Calculated properties

Calculations on Mg4Pt5Al [P4/mmm] with r2SCAN yield a bulk modulus K of 146 GPa.

With r2SCAN, we obtain for Ba₄GaGe₃ [Pmm2] an E_f of -0.67 eV atom⁻¹.

Calculations on VGeAs [P4/nmm] with r2SCAN yield an average net Bader charge per V atom of 1.09 e, an average net Bader charge per Ge atom of -0.38 e and an average net Bader charge per As atom of -0.70 e.

Calculations on Gd₄Te₃Se₄ [C2/m] with r2SCAN+rVV10 yield a 5d-projected electron count per Gd site in the occupied bands of 1.9, a 4f-projected electron count per Gd site in the occupied bands of 7.1, a normalized first moment of the occupied Gd 4f projected density of states about the VBM of -4.65 eV, a 5s-projected electron count per Te site in the occupied bands of 1.8, a normalized first moment of the occupied Te 5s projected density of states about the VBM of -10.25 eV and a 5p-projected electron count per Te site in the occupied bands of 4.4.